Simulation summary

Ir adatom on monolayer WSe2, biaxial tensile strain ε = 3%, single-adatom limit by r2SCAN+rVV10 => d(ad–Se), shortest, most stable site 2.36 angstrom, vertical adatom height in the most favourable adsorption site, referenced to the clean surface's outermost atom 1.08 angstrom, Bader charge at the most stable site -0.11 e, magnitude of the Hirshfeld atomic spin population N↑ − N↓ of the adatom at the minimum-energy site 0.65 μB